* trigonal ordered In0.25Al0.75As0.5P0.5 [P3m1], uniaxially strained by -1.5% along [11-20], zero transverse strain: GFN1-xTB (tight binding) elastic strain energy 1.680 meV per atom, stress along the uniaxial loading direction (positive for tension) -1.609 GPa
* orthorhombic K2SI3Br3 [Fmm2], (001) biaxial strain, ε = +0.8%: DFT-r2SCAN elastic strain energy 0.213 meV per atom, avg. in-plane stress (+ = tension) 0.138 GPa
* tetragonal SrCuMnGe2 [I-4m2], +2% uniaxial strain parallel to [001]: MACE-MPA-0 (machine-learned potential) elastic strain energy 1.416 meV per atom, stress along the uniaxial loading direction (positive for tension) 1.139 GPa
* trigonal GeSi2 [P-3m1], (0001)-plane biaxial strain: +2.4%, cell clamped out of plane: DFT-r2SCAN elastic strain energy 16.21 meV per atom, avg. in-plane stress (+ = tension) 5.050 GPa
* rhombohedral La2GeCl2 [R-3m], (0001) biaxial strain, ε = +0.8%: PET-MAD-S 1.6+D3(BJ) (machine-learned potential) elastic strain energy 0.955 meV per atom, avg. in-plane stress (+ = tension) 0.607 GPa
* Zn4InAlO7 [P63/mmc], -1.6% uniaxial strain along [1-100]: MACE-MPA-0 (machine-learned potential) elastic strain energy 1.327 meV per atom, stress along the uniaxial loading direction (positive for tension) -2.198 GPa
* Ba3Mg2Cu2Bi4 [P-3m1], -1% biaxial strain in the (0001) plane: DFT-PBEsol elastic strain energy 1.948 meV per atom, avg. in-plane stress (+ = tension) -0.941 GPa
* cubic BaSrAgBi [F-43m], (111)-plane biaxial strain: +2%, cell clamped out of plane: LAK elastic strain energy 5.317 meV per atom, avg. in-plane stress (+ = tension) 1.179 GPa
* tetragonal Ta8Ru [I4/mmm], (100) biaxial strain, ε = -3%: PET-OMAD-S (machine-learned potential) elastic strain energy 25.73 meV per atom, avg. in-plane stress (+ = tension) -8.686 GPa
* monoclinic CoNiSi2 [P2_1], (010) biaxial strain, ε = +1.2%: DFT-PBEsol elastic strain energy 3.289 meV per atom, avg. in-plane stress (+ = tension) 4.213 GPa
* monoclinic ordered Cd0.5Hg0.5S0.75Se0.25 [Pm], (010) biaxial strain, ε = -0.75%: DFT-r2SCAN elastic strain energy 0.846 meV per atom, avg. in-plane stress (+ = tension) -0.601 GPa
* rhombohedral LuGaB2O6 [R-3], (0001) biaxial strain, ε = +3%: SevenNet-0 (machine-learned potential) elastic strain energy 18.85 meV per atom, avg. in-plane stress (+ = tension) 9.781 GPa
* Nb2Co2SiGe [P-4m2], +2.4% uniaxial strain along [001], other dimensions held: MACE-MPA-0 (machine-learned potential) elastic strain energy 7.947 meV per atom, stress along the uniaxial loading direction (positive for tension) 6.688 GPa
* RuNi2Al3 [P-3m1], +0.75% biaxial strain in the (11-20) plane: MACE-MPA-0 (machine-learned potential) elastic strain energy 1.408 meV per atom, avg. in-plane stress (+ = tension) 2.335 GPa
* Ni2AgCu5 [Pmm2], -2% uniaxial strain along [100]: PET-OMat-S (machine-learned potential) elastic strain energy 1.947 meV per atom, stress along the uniaxial loading direction (positive for tension) -2.658 GPa
* orthorhombic ordered Ba2.5Sr0.5Ti2O7 [Amm2], uniaxially strained by +1% along [001], zero transverse strain: CHGNet 0.3.0 (machine-learned potential) elastic strain energy 0.586 meV per atom, stress along the uniaxial loading direction (positive for tension) 1.335 GPa